Computed values

Q: What does DFT (r2SCAN) give for zinc-blende gallium mononitride (F$\bar{4}$3m) (sheared by +3% between the [110] and [001] axes)?
A: The total energy per atom referenced to zero strain is 5.156 meV per atom and the shear stress σ$_{s}$ is 4.843 GPa.

Task: estimate the PET-OMAD-S (machine-learned potential) result for MnP-type nickel monosilicide (under uniaxial strain of -2% in the [001] direction).
Answer: total energy per atom referenced to zero strain 1.386 meV per atom and uniaxial stress (+ tensile, − compressive) -1.890 GPa